Calculated properties

We ran r²SCAN+rVV10 on NiZnSb₂S₅ [P2₁/c, monoclinic] and found that its net magnetic moment is 0.00 μB per atom.
We ran r2SCAN meta-GGA on Sc₄CS₃ [Pnnm, orthorhombic] and found that its net magnetic moment is 0.00 μB per atom.
When HfWRu [F-43m] is calculated with r2SCAN meta-GGA, the net magnetic moment is 0.00 μB per atom.
We ran r2SCAN meta-GGA on Fe9Rh4Pd3 [Pm-3m] and found that its net magnetic moment is 2.10 μB per atom.
We ran r²SCAN+rVV10 on CuNi₃Ge₃Si [Pm, monoclinic] and found that its net magnetic moment is 0.00 μB per atom.
When InNbFe₂ [Fm3̄m, cubic] is calculated with r²SCAN+rVV10, the net magnetic moment is 0.00 μB per atom.
We ran r²SCAN+U on NbCuO₃ [R3c, rhombohedral] and found that its net magnetic moment is 0.00 μB per atom.
When Fe₂BiSbO₆ [Cmc2₁, orthorhombic] is calculated with r2SCAN meta-GGA, the net magnetic moment is 0.00 μB per atom.
We ran r²SCAN+rVV10 on MgWMo2Se6 [Imm2] (remark: the magnetic order is undecided) and found that its net magnetic moment is 0.10 μB per atom.
We ran r2SCAN meta-GGA on NiMgAs [Pnma, orthorhombic] and found that its net magnetic moment is 0.00 μB per atom.
We ran r²SCAN+U on FeKO₂ [Pnnm, orthorhombic] and found that its net magnetic moment is 0.00 μB per atom.
When Co₂CrVSi₂ [P2₁/m, monoclinic] is calculated with r2SCAN meta-GGA, the net magnetic moment is 0.00 μB per atom.
When V₂IrO₆ [C2/m, monoclinic] is calculated with r2SCAN meta-GGA, the net magnetic moment is 0.17 μB per atom.
When CdScCeH₇ [C2/m, monoclinic] is calculated with r²SCAN+rVV10 (remark: the magnetic order is undecided), the net magnetic moment is 0.08 μB per atom.
We ran DFT (PBEsol) on Co₂MgY [Pmma, orthorhombic] (remark: the magnetic order is undecided) and found that its net magnetic moment is 0.55 μB per atom.
We ran r2SCAN meta-GGA on LiNb2O5 [Cmcm] and found that its net magnetic moment is 0.00 μB per atom.
When Be₃NiO [P4̄m2, tetragonal] is calculated with r2SCAN meta-GGA (remark: the magnetic order is undecided), the net magnetic moment is 0.05 μB per atom.
When TiAl₂S₄ [P3m1, trigonal] is calculated with r²SCAN+rVV10, the net magnetic moment is 0.00 μB per atom.
When Ga5C4 [P21/c] is calculated with r2SCAN meta-GGA, the net magnetic moment is 0.00 μB per atom.
We ran r²SCAN+rVV10 on Bi₅Ga₃ [Pmn2₁, orthorhombic] and found that its net magnetic moment is 0.00 μB per atom.
We ran r2SCAN meta-GGA on Os₂Si₃ [P4̄c2, tetragonal] and found that its net magnetic moment is 0.00 μB per atom.
When Ga₂ScN₃ [Pnma, orthorhombic] is calculated with r2SCAN meta-GGA, the net magnetic moment is 0.00 μB per atom.
We ran r²SCAN+rVV10 on W₃S₇ [C2, monoclinic] and found that its net magnetic moment is 0.00 μB per atom.
When ordered ZnGaAlAs₂Se₀.₅S₀.₅ [P3m1, trigonal] is calculated with HSE06 hybrid DFT, the net magnetic moment is 0.00 μB per atom.